At the PBE level, HfMoWTiO8 (Pmmm) (remark: doubtful: the cell and its end members may not have kept one structure) shows a ΔH_mix relative to HfW2TiO8 (Pmmm) and HfMo2TiO8 (Pmmm) of -4.923 meV atom⁻¹.